Relaxed structures from a DFT study of an O vacancy near the interface of orthorhombic Hf0.5Zr0.5O2(100) on amorphous Al2O3

They can include metastable forms and reference structures, such as a clean host or a free molecule. Learned potentials proposed many of the starting structures, and made any amorphous part.

A periodic cell (Al108Hf50O361Zr50, charge -2), relaxed in HSE06:
569
Lattice="11.3553 11.343 0 -11.2586 11.343 0 0 0 24.4208" pbc="T T T"
O -7.691 8.169 0.114
O 3.607 8.181 0.122
O 7.561 8.636 0.117
O -3.769 8.668 0.093
O -6.823 10.759 0.086
O 4.485 10.781 0.093
O -5.071 12.932 0.087
O 6.254 12.958 0.102
O -4.151 15.304 0.057
O 7.164 15.33 0.08
O 1.382 3.402 0.155
O -2.668 6.108 0.174
O 1.434 14.735 0.182
O -6.568 15.828 0.214
O 4.747 15.842 0.228
O -2.631 17.431 0.217
O -1.234 10.07 0.387
O 10.073 10.07 0.4
O -0.163 6.472 0.505
O -9.501 11.002 0.524
O 1.807 10.997 0.51
O -2.317 13.513 0.472
O 8.996 13.536 0.468
O -0.126 17.806 0.514
Zr -4.916 11.118 0.972
Zr 6.408 11.14 0.962
Zr 4.132 6.38 1.057
Zr -9.349 13.01 1.144
Zr 1.959 12.983 1.148
Zr 4.187 17.73 1.063
Zr -2.422 4.258 1.168
Zr -0.2 8.31 1.246
Zr -2.426 15.583 1.197
Zr -0.174 19.653 1.247
Hf 1.106 5.081 1.422
Hf 1.11 16.412 1.429
Hf -3.753 7.217 1.505
Hf -8.07 9.731 1.464
Hf 3.249 9.746 1.47
Hf -1.398 11.957 1.547
Hf -5.728 14.379 1.457
Hf 5.596 14.408 1.476
Hf 9.912 11.968 1.566
Hf -3.743 18.515 1.551
O -7.491 13.104 1.81
O 3.827 13.189 1.808
O -3.157 10.959 1.964
O 8.154 10.977 1.955
O -0.635 4.062 2.077
O 1.541 8.639 2.089
O -0.622 15.396 2.08
O 1.581 19.931 2.058
O -5.381 6.184 2.234
O 5.87 6.111 2.27
O -1.868 7.941 2.405
O -1.818 19.26 2.438
O 0.426 1.157 2.499
O 2.77 5.766 2.481
O -6.233 10.212 2.464
O 5.083 10.278 2.466
O 0.454 12.488 2.481
O -3.991 14.737 2.546
O 2.833 16.989 2.522
O 7.361 14.78 2.571
O -7.459 7.999 2.737
O 3.875 8.064 2.746
O -5.223 12.537 2.689
O 6.109 12.597 2.71
O 1.69 3.453 2.757
O -2.939 5.687 2.794
O 1.662 14.751 2.799
O -2.947 16.998 2.838
O -0.763 10.302 2.874
O -0.703 21.661 2.879
O 0.371 6.449 3.083
O -4.217 8.549 3.1
O 7.092 8.595 3.065
O -8.652 10.894 3.132
O 2.646 10.988 3.109
O 0.409 17.755 3.1
O -1.867 13.136 3.187
O 9.447 13.138 3.196
O -6.458 15.176 3.204
O 4.924 15.308 3.221
Zr -2.516 9.645 3.713
Zr 8.809 9.663 3.718
Zr -6.943 11.988 3.735
Zr 4.398 12.02 3.726
Zr -0.087 2.889 3.77
Zr 2.136 7.415 3.776
Zr -0.123 14.236 3.789
Zr 2.139 18.782 3.792
Zr -4.71 5.142 3.869
Hf -3.704 13.168 4.05
Zr -4.851 16.439 3.988
Hf -1.41 6.345 4.087
Hf -5.99 8.651 4.095
Hf 5.347 8.743 4.082
Hf -10.479 10.944 4.128
Hf 0.805 10.888 4.098
Hf 7.628 13.206 4.086
Hf 3.113 15.442 4.12
Hf -1.416 17.685 4.077
Hf 3.098 3.944 4.302
O -1.326 4.324 4.648
O 0.959 8.86 4.65
O -3.581 11.106 4.637
O 7.729 11.137 4.616
O 3.234 13.386 4.639
O 0.99 20.213 4.642
O -5.859 6.619 4.71
O 5.559 6.806 4.72
O -1.237 15.677 4.677
O -2.077 8.091 5.081
O -6.615 10.382 5.125
O 4.687 10.446 5.131
O 0.206 12.621 5.117
O -4.254 14.808 5.143
O 2.454 17.177 5.124
O -2.06 19.43 5.083
O 0.08 1.279 5.17
O 2.465 5.799 5.158
O 6.985 14.898 5.187
O 1.195 3.575 5.34
O -5.5 12.62 5.32
O -3.208 5.835 5.385
O -7.752 8.123 5.387
O 3.554 8.168 5.373
O -0.92 10.357 5.444
O 10.36 10.358 5.447
O 5.866 12.669 5.377
O 1.362 14.893 5.418
O -3.192 17.146 5.422
O -6.473 15.945 5.6
O -0.148 6.563 5.803
O -4.673 8.859 5.802
O 6.665 8.938 5.808
O -9.21 11.071 5.831
O 2.091 11.105 5.832
O -2.391 13.339 5.812
O 8.871 13.371 5.848
O 4.39 15.652 5.844
O -0.138 17.92 5.808
Zr -9.241 13.178 6.318
Zr -2.538 4.08 6.406
Zr 4.263 6.456 6.38
Zr -0.283 8.615 6.394
Zr -4.811 10.91 6.389
Zr 6.532 10.939 6.399
Zr 1.995 13.136 6.41
Zr -2.564 15.386 6.417
Zr 4.265 17.711 6.412
Zr -0.25 19.97 6.388
Hf -6.04 14.175 6.625
Hf 1.022 5.136 6.73
Hf -3.542 7.422 6.711
Hf 3.266 9.733 6.749
Hf -1.284 11.941 6.722
Hf 10.068 11.972 6.733
Hf 5.545 14.236 6.747
Hf 0.983 16.488 6.725
Hf -3.503 18.781 6.701
Hf -8.055 9.703 6.752
O -0.721 4.012 7.316
O -5.233 6.269 7.259
O 6.072 6.372 7.313
O 1.54 8.617 7.308
O -2.998 10.808 7.311
O 8.324 10.861 7.334
O -7.487 12.827 7.309
O 3.828 13.079 7.309
O -0.698 15.331 7.312
O 1.579 19.902 7.287
O 2.79 5.702 7.709
O 0.496 12.456 7.732
O 2.763 17.001 7.708
O 0.476 1.126 7.783
O -1.775 7.951 7.752
O -6.236 10.164 7.813
O 5.058 10.24 7.796
O -4.019 14.764 7.768
O 7.31 14.772 7.761
O -1.738 19.304 7.757
O -2.855 5.679 7.99
O -7.412 7.934 8.01
O 3.899 8.012 8.013
O -0.664 10.198 8.043
O -5.124 12.478 8.009
O 6.191 12.522 8.049
O -2.829 17.027 7.997
O -0.599 21.548 8.029
O 1.61 3.436 8.051
O 1.646 14.729 8.06
O 0.406 6.318 8.44
O -6.412 15.304 8.396
O -4.126 8.496 8.466
O 7.184 8.561 8.46
O -8.606 10.714 8.55
O 2.692 10.84 8.501
O -1.863 13.111 8.477
O 9.463 13.141 8.486
O 4.949 15.341 8.494
O 0.419 17.635 8.46
Zr -0.175 2.861 9.035
Zr -4.671 5.163 9.007
Zr 2.139 7.399 9.004
Zr -0.17 14.208 9.038
Zr -4.645 16.476 8.968
Zr 2.16 18.731 9.004
Zr -2.466 9.709 9.076
Zr 8.86 9.724 9.068
Zr -6.864 11.885 9.053
Zr 4.446 11.934 9.05
Hf -1.406 6.389 9.338
Hf -10.478 10.839 9.293
Hf 0.823 10.819 9.293
Hf -1.392 17.736 9.343
Hf 3.094 4.019 9.36
Hf -5.92 8.565 9.399
Hf 5.405 8.569 9.404
Hf -3.69 13.213 9.365
Hf 7.668 13.203 9.414
Hf 3.141 15.355 9.357
O -5.923 6.531 9.839
O 5.367 6.524 9.835
O 0.959 8.823 9.931
O -8.06 13.307 9.921
O 0.984 20.154 9.923
O -1.209 4.378 10.008
O -3.585 11.179 9.964
O 7.729 11.18 9.985
O 3.258 13.323 9.951
O -1.193 15.712 9.999
O 2.442 5.745 10.244
O 2.503 17.079 10.242
O 0.189 1.198 10.343
O 0.247 12.536 10.303
O 7.09 14.94 10.342
O -1.987 8.114 10.409
O -4.274 14.928 10.358
O -1.959 19.461 10.416
O -3.226 5.887 10.544
O -6.544 10.31 10.534
O 4.758 10.335 10.51
O -3.203 17.22 10.542
O -0.992 10.435 10.632
O 10.317 10.434 10.627
O 1.325 3.482 10.717
O -7.777 8.058 10.67
O 3.538 8.065 10.676
O -5.514 12.681 10.701
O 5.795 12.696 10.722
O 1.355 14.828 10.719
O -4.497 8.902 11.005
O 6.783 8.896 11.022
O -0.169 6.625 11.175
O -9.177 10.933 11.208
O 2.127 10.935 11.2
O -2.369 13.38 11.154
O 8.945 13.377 11.17
O -6.897 15.583 11.208
O 4.415 15.583 11.239
O -0.138 17.96 11.18
Zr -9.364 12.909 11.525
Zr 1.926 12.911 11.523
Zr -2.668 4.162 11.645
Zr 4.109 6.281 11.634
Zr -0.238 8.762 11.643
Zr -2.637 15.499 11.64
Zr 4.154 17.622 11.637
Zr -0.194 20.1 11.638
Zr -4.77 10.862 11.685
Zr 6.532 10.864 11.696
Hf 0.808 5.065 11.872
Hf 0.846 16.404 11.883
Hf -3.422 7.416 11.954
Hf -3.379 18.754 11.958
Hf -7.906 9.54 12.116
Hf 3.399 9.548 12.116
Hf -1.247 11.969 12.152
Hf 10.084 11.969 12.159
Hf -5.911 14.082 12.185
Hf 5.372 14.075 12.223
O 5.905 6.838 12.349
O -5.4 6.852 12.341
O -0.84 4.137 12.656
O 2.354 5.936 12.733
O -2.858 10.687 12.702
O 8.45 10.695 12.708
O -0.809 15.476 12.654
O 2.398 17.278 12.732
O 1.51 8.546 12.794
O -7.826 13.34 12.754
O 3.455 13.327 12.772
O 1.554 19.883 12.794
O 0.406 1.652 12.938
O 0.433 12.996 12.922
O -4.159 14.733 12.967
O 7.146 14.728 12.96
O -2.984 5.708 13.096
O -1.623 8.089 13.122
O -0.186 10.362 13.108
O -2.937 17.051 13.1
O -1.578 19.435 13.127
O -0.134 21.703 13.106
O -6.092 9.787 13.204
O 5.209 9.796 13.198
O -5.147 12.257 13.196
O 6.15 12.253 13.211
O -7.489 7.706 13.439
O 3.82 7.712 13.442
O -3.906 8.252 13.832
O 7.395 8.263 13.825
O -1.867 1.987 13.899
Al -0.329 2.992 13.941
O 1.377 3.88 13.925
Al -5.672 7.813 13.888
Al 5.635 7.812 13.891
O -8.43 10.438 13.905
O 2.875 10.445 13.907
O -1.83 13.324 13.901
Al -0.295 14.332 13.94
O 1.409 15.225 13.914
Al 2.112 7.174 14.047
Al 2.157 18.51 14.048
Al -2.624 9.511 14.068
Al 8.681 9.515 14.068
O -6.847 15.166 14.135
Al 2.902 2.91 14.187
Al 1.202 9.921 14.19
Al 2.927 14.249 14.198
O 4.45 15.144 14.154
Al 1.253 21.258 14.187
Al -3.338 14.074 14.357
Al 7.973 14.07 14.351
O 0.314 6.385 14.475
O 0.357 17.723 14.478
Al -3.624 5.743 14.738
Al -1.132 7.358 14.732
Al -3.569 17.082 14.746
Al -1.083 18.706 14.735
O -5.376 6.081 14.793
O 5.941 6.09 14.803
Al -4.857 11.667 14.823
Al 6.452 11.664 14.835
Al -7.082 9.941 15.004
Al 4.22 9.946 15.009
Al 4.479 5.189 15.202
Al 4.52 16.524 15.206
O 1.587 8.435 15.292
O -3.524 10.547 15.254
O 7.784 10.546 15.266
O 1.633 19.772 15.293
O -3.21 4.141 15.405
Al 0.968 4.975 15.401
O 2.76 5.831 15.365
O -1.27 9.052 15.395
O -3.155 15.48 15.421
Al 1.01 16.312 15.406
O 2.802 17.164 15.361
O -1.22 20.402 15.4
O -6.027 8.518 15.499
O 5.282 8.527 15.498
O -4.252 13.145 15.485
O 7.066 13.141 15.486
O -8.887 13.429 15.545
O -0.498 3.88 15.587
O -10.524 10.973 15.636
O 0.777 10.976 15.64
O 2.368 13.454 15.562
O -0.453 15.211 15.593
O -2.385 6.6 15.732
O -2.339 17.952 15.733
O -6.232 11.313 15.804
O 5.071 11.32 15.81
O -8.055 9.927 16.528
O 3.249 9.931 16.534
Al -9.585 12.237 16.501
Al 1.687 12.251 16.52
Al -1.937 3.995 16.647
Al -0.29 9.959 16.583
Al -0.234 21.304 16.585
Al -1.884 15.315 16.669
Al -3.095 10.299 16.948
O 4.449 4.908 16.956
Al -5.184 8.145 17.005
Al 6.129 8.15 17.004
Al 2.211 8.643 16.951
Al 8.219 10.304 16.959
O 4.49 16.248 16.961
Al 2.262 19.983 16.951
O 1.166 5.235 17.224
Al -3.929 13.329 17.181
Al 7.386 13.33 17.181
O 1.21 16.578 17.229
O -2.219 2.33 17.265
O -3.449 8.626 17.327
O 7.864 8.631 17.335
O -2.18 13.657 17.299
O -4.657 6.459 17.437
O -1.495 10.889 17.433
O 9.823 10.904 17.44
O -4.601 17.806 17.441
Al 2.92 5.668 17.474
Al -6.957 10.995 17.492
Al 4.34 11.004 17.496
Al 2.964 17.009 17.486
O 0.481 1.381 17.742
Al -2.75 6.877 17.673
O -3.962 11.633 17.742
Al -2.695 18.221 17.669
O 3.084 7.386 17.78
O 0.715 9.166 17.812
O 7.366 11.641 17.764
O 0.499 12.709 17.772
O 3.137 18.727 17.78
O 0.769 20.513 17.814
O -5.956 9.417 17.939
O 5.353 9.42 17.935
O -8.467 11.965 17.854
O 2.83 11.98 17.854
O -4.808 14.575 17.872
O 6.501 14.575 17.858
Al -5.318 16.206 17.917
Al 5.988 16.202 17.913
O -2.315 5.078 17.986
O -2.251 16.424 17.991
Al -1.185 1.207 18.183
O -0.979 7.148 18.265
Al -1.169 12.514 18.251
O -0.932 18.505 18.264
Al 0.212 5.849 18.598
Al 0.253 17.201 18.598
O -6.198 11.653 19
O 5.108 11.654 18.999
Al -9.62 12.412 19.17
Al 1.685 12.427 19.18
O 3.1 5.339 19.297
Al 0.041 8.335 19.309
O 3.153 16.688 19.31
Al 0.092 19.685 19.317
O 1.209 6.996 19.493
Al 6.935 11.447 19.476
Al -4.373 11.457 19.456
O 1.26 18.344 19.487
Al -6.304 9.214 19.626
Al 4.995 9.211 19.617
O 1.665 2.828 19.741
O -3.323 6.801 19.725
O -5.403 16.278 19.684
O 5.913 16.274 19.681
O -3.277 18.142 19.742
O -1.128 2.088 19.76
O -0.459 4.717 19.77
Al 3.051 7.241 19.765
O 3.219 9.197 19.84
O -1.063 13.473 19.787
O 1.72 14.186 19.755
O -0.408 16.089 19.791
Al 3.101 18.586 19.772
O -6.311 7.475 19.872
O 4.99 7.473 19.873
O -8.082 9.197 19.852
Al -2.268 5.133 19.961
O -10.787 11.175 19.982
O 0.527 11.186 19.991
O -2.462 11.532 19.975
Al -2.22 16.488 19.976
O -1.478 8.903 20.139
O 8.789 11.496 20.068
Al 3.04 3.873 20.238
O -1.427 20.239 20.157
O -3.186 3.692 20.316
O -6.818 14.172 20.337
O -3.146 15.05 20.316
Al 3.094 15.226 20.261
Al 0.069 3.179 20.404
Al -4.996 6.454 20.35
Al 6.304 6.454 20.364
O -4.895 10.034 20.363
O 6.393 10.021 20.369
Al -6.83 12.416 20.446
O -4.444 12.975 20.358
O 6.841 12.98 20.36
O 4.492 14.181 20.359
Al 0.131 14.554 20.426
O -8.506 11.877 20.504
O 2.81 11.883 20.506
Al 4.492 12.422 20.452
Al -4.989 14.72 20.495
Al 6.323 14.725 20.511
Al -2.661 13.33 20.637
Al 8.633 13.303 20.642
Al -1.059 10.588 20.666
Al 10.235 10.59 20.68
Al -9.256 10.232 20.758
Al 2.057 10.237 20.752
O 0.82 8.941 20.975
O 0.874 20.275 20.984
Al -2.396 7.694 21.155
Al -2.352 19.038 21.171
O -1.985 5.986 21.568
O -1.949 17.33 21.594
O 3.033 7.175 21.802
O 3.083 18.513 21.811
O 2.492 4.29 21.921
O 2.546 15.642 21.946
O -3.571 8.707 22.031
O 7.733 8.71 22.045
O -6.274 11.641 21.966
O 5.042 11.635 21.971
O 0.203 2.748 22.115
O -4.889 6.256 22.086
Al -4.999 10.305 22.12
Al 6.314 10.286 22.126
O 0.256 14.113 22.134
O -4.858 17.598 22.103
O -5.02 14.856 22.298
O 6.304 14.871 22.314
O 0.465 6.359 22.438
Al 0.268 8.116 22.418
O -8.527 10.094 22.424
O 2.786 10.091 22.418
O -1.027 10.566 22.415
O 10.296 10.561 22.43
O -2.522 13.406 22.4
O 8.787 13.406 22.404
Al 0.309 19.46 22.428
O -6.015 8.89 22.549
O 0.509 17.702 22.453
Al 2.122 5.9 22.633
O 5.297 8.879 22.578
Al 2.167 17.251 22.659
Al 3.592 8.548 22.816
Al -7.716 8.552 22.812
Al 1.778 2.979 22.913
O -1.446 7.987 22.886
Al 1.829 14.327 22.933
O -1.403 19.326 22.911
Al -4.716 7.783 23.115
Al 6.602 7.776 23.146
Al -7.628 11.482 23.119
Al 3.681 11.482 23.114
Al -1.244 6.001 23.303
Al -1.209 17.334 23.329
Al -1.126 2.471 23.425
Al -2.473 9.579 23.414
Al 8.832 9.564 23.442
O 7.411 10.849 23.42
O -3.887 10.864 23.395
O -8.534 12.948 23.386
O 2.771 12.945 23.389
Al -3.948 13.831 23.424
Al -1.087 13.819 23.433
Al 7.379 13.856 23.443
Al -5.209 16.316 23.423
Al 6.107 16.333 23.427
O -1.272 4.224 23.781
O 0.803 8.942 23.839
Al 0.231 10.677 23.831
O -1.233 15.562 23.805
O 0.852 20.283 23.848
Al 0.283 22.02 23.845
O -0.186 1.1 24.249
O -0.137 12.438 24.236
O 2.433 5.819 24.347
O -5.387 6.691 24.339
O 5.942 6.68 24.373
O 2.465 17.169 24.383
